First-principles data

According to HSE06, a pair made of substitutional Nb on the Hf site and substitutional Mg on the Hf site in m-hafnium oxide (remark: the host may rearrange around Mg_Hf–Nb_Hf(+1)) has a binding energy Eb ((Mg_Hf–Nb_Hf)[+1] formed from Mg_Hf[0] + Nb_Hf[+1], positive means attraction) of 0.24 eV. According to PBE0, Sc on Zr's site next to Si on Zr's site in monoclinic ZrO2 (P21/c) (remark: some electrons of Sc_Zr–Si_Zr(-2) may be the host's own) has a binding energy Eb ((Sc_Zr–Si_Zr)[−2] formed from Sc_Zr[−1] + Si_Zr[−1], positive means attraction) of 0.14 eV. According to HSE06, a pair made of a Hf vacancy and substitutional Ta on the Hf site in HZO (Pc, #7) (atomically ordered alloy) (remark: Ta_Hf–v_Hf(-5) may not be converged; v_Hf can rearrange into a lower defect) has a binding energy Eb ((Ta_Hf–V_Hf)[−5] formed from Ta_Hf[−1] + V_Hf[−4], positive means attraction) of -0.17 eV. At the r²SCAN level, C on Si's site next to interstitial F in alpha-quartz SiO2 (P3221) (remark: some electrons of C_Si–F_i(-3) may be the host's own; C_Si–F_i(-3) may not be converged; C_Si–F_i can rearrange into a lower defect; some electrons of C_Si(-2) may be the host's own; the host may rearrange around C_Si(-2); F_i can rearrange into a lower defect) shows a binding energy Eb ((C_Si–Fᵢ)[−3] formed from C_Si[−2] + Fᵢ[−1], positive means attraction) of -0.66 eV. At the r²SCAN level, a pair made of substitutional Mg on the Ga site and substitutional Ca on the Ga site in hexagonal gallium nitride shows a binding energy Eb ((Ca_Ga–Mg_Ga)[−1] formed from Ca_Ga[0] + Mg_Ga[−1], positive means attraction) of 0.15 eV and a binding energy Eb ((Ca_Ga–Mg_Ga)[−2] formed from Ca_Ga[−1] + Mg_Ga[−1], positive means attraction) of -0.51 eV.